Task: estimate the HSE06 result for ZnO (F-43m) (temperature: 300, grain: 20).
Answer: HSE06 lattice thermal conductivity κ_lat in the c direction at 300 K from the phonon Boltzmann equation 59.90 W m-1 K-1
In experiments on ZnO (P63mc), the thermal conductivity is 54 W/(m K) (single crystal, along c, 300 K).

Task: estimate the GGA-PBEsol result for Mg13Se7S6 (No. 148).
Answer: bulk modulus B 70 GPa

Task: estimate the r²SCAN result for Mg5Hf7Zr2N14(10-1) (No. 12).
Answer: surface energy σ 1.46 J/m²

Task: estimate the r²SCAN result for Lu3SiSe2(001) (No. 71).
Answer: work function φ 2.98 eV

Q: What does r2SCAN+U give for GdFeO3 (No. 161)?
A: The largest local moment is 6.85 μB, the μ0M is 0.00 T and the magnetic energy difference ΔE = E_other − EFM (lowest-energy other order) is -116 meV per magnetic atom.
Experiment gives GdFeO3 (orthorhombically distorted perovskite, Pnma) a saturation magnetisation of 0.0094 T.

Task: estimate the r²SCAN result for LiZnGe (No. 187).
Answer: E_f -0.28 eV atom⁻¹

Task: estimate the r²SCAN result for P2O5(111) (No. 91) (remark: may be polar).
Answer: surface energy σ 0.26 J/m²

Q: What does r2SCAN, for the best-conducting or the mean polarisation give for Sr4Ta3VO12 (Im-3m)?
A: The energy of the first plasmon for the polarisation of highest conductivity or averaged over polarisations is 0.71 eV.

Q: What does r2SCAN+rVV10 give for K3Ti3Bi5Te(0001) (No. 187)?
A: The surface energy σ is 0.22 J/m².

Q: What does r²SCAN give for Pb2ScSbO6(201) (No. 205)?
A: The surface energy σ is 1.07 J/m².

Task: estimate the r²SCAN result for LaB3O6(2-1-13) (No. 146).
Answer: surface energy σ 1.20 J/m²

Q: What does r2SCAN+rVV10 give for Cs2TlInAs2(010) (No. 72)?
A: The surface energy σ is 0.20 J/m².

Task: estimate the Boltzmann equation in PET-MAD, on a structure that the potential relaxed and DFT didn't result for ZnGa2SnN4 (No. 121) (temperature: 300, grain: 20).
Answer: average lattice thermal conductivity at 300 K for a grain size of 20 nm (BTE, machine-learning potential) 10.45 W m-1 K-1

Task: estimate the perturbation theory (r2SCAN) result for rock salt PbTe.
Answer: electronic contribution to the dielectric constant as entered in AMSET 23.5

Q: What does MS2 give for ilmenite TiSnO3?
A: The net spin moment is 0.00 μB/atom.

Task: estimate the r²SCAN result for LiAgPbTe2 (No. 156).
Answer: density ρ 6.73 g cm⁻³, energy relative to competing phases 16 meV/atom and E_coh 2.94 eV atom⁻¹